Calculated properties

Compound, Symmetry, Case, Theory, Remark, Isotropic ²⁹Si hyperfine coupling a [MHz], Axial ²⁹Si hyperfine coupling b (A∥ = a + 2b) [MHz]
elemental silicon-I, -, "Au_Si-F_i associate, charge -1, spin 1/2, about Cs symmetry, nucleus: Si with 3 Si at 2.32 to 2.36 Å and 1 Au at 2.43 Å, with the most spin", r2SCAN on HSE06 geometries, sensitive to the k-mesh; the isotropic part lacks core polarization, -190, -30.5
4H-SiC, P63mc, "P on Si's site next to a vacancy of Si, 4H polytype, charge -2, spin 1/2, on the hexagonal site of Si and the quasi-cubic site of Si, about C1 symmetry, nucleus: Si with 4 C at 1.83 to 1.91 Å, 1.83 Å from the atom with the most spin, the higher in isotropic coupling's size of 2 such", DFT-HSE06, the isotropic part lacks core polarization, 30.8, 1.14
α-quartz silicon(IV) oxide, -, "F_i-H_i associate, charge +1, spin 1/2, about C1 symmetry, nucleus: Si with 4 O at 1.60 to 1.63 Å, 3.06 Å from the atom with the most spin", PBEsol on HSE06 geometries, "HSE06, which gave the structure, may spread the hole too far; the isotropic part lacks core polarization", 3.24, -0.79
beta-trisilicon tetranitride, P63/m, "Sb_N center, charge +1, spin 1/2, on the N site with 3 Si at a mean 1.74 Å, about Cs symmetry, nucleus: Si with 4 N at 1.68 to 1.96 Å, 2.61 Å from the atom with the most spin", DFT-HSE06, this charge is never the stable one; the isotropic part lacks core polarization, -3.97, -12.1
Si2N2O (disilicon dinitride oxide), Cmc21, "V_O-V_Si associate, charge -1, spin 1/2, about C1 symmetry, nucleus: Si with 1 O at 1.64 Å and 3 N at 1.69 to 1.76 Å, 1.69 Å from the atom with the most spin", DFT-HSE06, the isotropic part lacks core polarization, 32.7, -2.33